First-principles data

PBEsol gives GaNiKF$_{6}$ (P312, trigonal) (120° spin spiral) a mean distance to the nearest neighbour of 2.005 Å.